| crystal | space group | case | method | remark | result |
|---|---|---|---|---|---|
| K2Na2PBr | P4mm | - | MS2 | doubtful | harmonic average of the effective mass of holes over crystal directions 0.540 m_0 |
| LaSi2NbO8 | I-4m2 | +1.5% (001) biaxial strain | r2SCAN | - | theoretical band gap E_g 2.55 eV |
| beta-Sn3N4 | P63/m | - | LDA | - | elastic stiffness constant C33 293.9 GPa; elastic stiffness constant C44 41.37 GPa |
| HgZn3SeSTe2 | Cm | - | LDA | - | average electron effective mass 0.06 m_0 |